DFT results

Q: What does r²SCAN molecular dynamics give for the recoil ejection of HfCl4 from the surface of surface of amorphous HfO2, initially bare, where 7.5 O per nm² are each replaced by 2 Cl (kick along the outward normal to the group HfCl4 as a whole with ligands that it shared with its neighbours, which has 2 Hf-Cl and 1 Cl-Hf bonds to the surface and whose Hf lies 1.39 Å below the highest atom, 1.19 nm² cell at 0 K, one trajectory after a recoil of 5.693 eV) (remark: a learned potential made the glass)?
A: The magnetic moment within the HfCl4's atomic spheres (at 602.02 fs) is 0.00 μB and the magnetic moment within the HfCl4's atomic spheres (at 671.02 fs) is 0.00 μB.